DFT results

trigonal HfSeTe [P3m1] by PBE+D3(BJ) -> atomic volume 26 Å^3/atom
WSSe [P-3m1], sheet, 1 layer by r2SCAN (remark: doubtful) -> conduction band minimum below the vacuum level 4.0 eV